Simulation summary

| formula | case | method | remark | result |
|---|---|---|---|---|
| antiparallel bilayer of WSi2N4 on MoSi2N4 in AbBcBbA AcCbCcA stacking | bottom-up stacking notation, uppercase anions, strained into a commensurate 1×1 cell | LDA | not checked against measurements | energy relative to AbBcBbA BaAcAaB stacking 61.18 meV per unit cell; interlayer spacing between the facing atomic planes 3.596 Å; electrostatic potential step (vacuum above minus below) 1.5 mV |
| gas-phase dissociative electron attachment e⁻ + TaCl4(OSiMe3) → TaCl4 + OSiMe3⁻ | - | ωB97M-V//ωB97X-D3(BJ) | not checked against measurements | thermochemical threshold energy at 0 K 1.95 eV |